DFT results

compound  symmetry  case  theory  remark  density of states within about 0.4 eV of the Fermi level [states/eV per atom]
tungsten molybdenum nitride WMoN$_{2}$  P3m1  neutral nitrogen vacancy defect (Vac$_\text{N}$) (site 3 of 4), simulation box of 32 atoms  r²SCAN  -  0.385
InBP$_{2}$  R3m  zinc atom occupying an indium lattice site (Zn$_\text{In}$), 1 in every 7 substituted  DFT-LDA  -  0.133
WC-type niobium nitride  -  tin atom occupying a niobium lattice site (Sn$_\text{Nb}$), biaxial ε$_{∥}$ = +0.75% on (0001), 5.56% Sn  GGA-PBE  doubtful  0.162
MgAg intermetallic  P3m1  neutral magnesium vacancy defect (Vac$_\text{Mg}$) (site 6 of 6), simulation box of 48 atoms  GGA-PBEsol  doubtful  0.285